DFT results

[r2SCAN+rVV10] AlMe3 adsorbed on α-cristobalite SiO2(101) with 4.9 F per nm², coverage 0.61 per nm², intact: deformation energy of the surface = 0.04 eV, deformation energy of the adsorbate = 0.04 eV, interaction energy of the deformed adsorbate and surface = -0.61 eV, nonlocal dispersion term of the adsorption energy = -0.26 eV
[r2SCAN+rVV10] AlCl3 adsorbed on a bare anatase TiO2(101) slab, coverage 0.86 per nm², intact: deformation energy of the surface = 0.92 eV, deformation energy of the adsorbate = 0.92 eV, interaction energy of the deformed adsorbate and surface = -4.56 eV, nonlocal dispersion term of the adsorption energy = -0.40 eV, zero-point energy change on adsorption = 0.04 eV, highest harmonic wavenumber of the adsorbate = 766 cm-1
[r2SCAN+rVV10] CH4 adsorbed on Ru(0001) bearing a monolayer H overlayer in fcc hollows, coverage 0.99 per nm², intact: deformation energy of the surface = 0.00 eV, deformation energy of the adsorbate = 0.00 eV, interaction energy of the deformed adsorbate and surface = -0.15 eV, nonlocal dispersion term of the adsorption energy = -0.11 eV, zero-point energy change on adsorption = 0.02 eV, highest harmonic wavenumber of the adsorbate = 3144 cm-1
[r2SCAN+rVV10] BH3 adsorbed on bare Co(0001), coverage 1.19 per nm², intact: deformation energy of the surface = 0.10 eV, deformation energy of the adsorbate = 0.77 eV, interaction energy of the deformed adsorbate and surface = -3.28 eV, nonlocal dispersion term of the adsorption energy = -0.21 eV, zero-point energy change on adsorption = 0.05 eV, highest harmonic wavenumber of the adsorbate = 2110 cm-1